Simulation summary

(110) Co2PtAl surface [Pmmm, #47], slab thickness = 8.5 Å by PBE -> density of states within about 0.2 eV of the Fermi energy 1.283 states/eV per atom, spin polarisation in the vicinity of the Fermi level -66.02 %, maximum local spin moment 1.527 Bohr magnetons
ThCr4Al8 [I4/mmm] by PBEsol -> density of states within about 0.4 eV of the Fermi energy 0.784 states/eV per atom, spin polarisation in the vicinity of the Fermi level -4.30 %, maximum local spin moment 0.352 Bohr magnetons